First-principles data

r2SCAN molecular dynamics run on SiC in F-43m, recoiling C atom, bonded to 4 Si, 184-atom cell at 0 K, kicked along [-0.2 -1 -0.57], 29° from pointing at a bonded neighbour, on a line that passes 0.9 Å from the Si atom 1.6 Å ahead, one trajectory after a recoil of 35.7 eV finished: kinetic energy of the struck atom (at 24.54 fs) = 2.10 eV, kinetic energy of the struck atom (at 36.86 fs) = 1.11 eV, kinetic energy of the struck atom (at 56.19 fs) = 0.60 eV, kinetic energy of the struck atom (at 80.79 fs) = 0.25 eV, kinetic energy of the struck atom (at 121.63 fs) = 0.71 eV, kinetic energy of the struck atom (at 181.05 fs) = 0.24 eV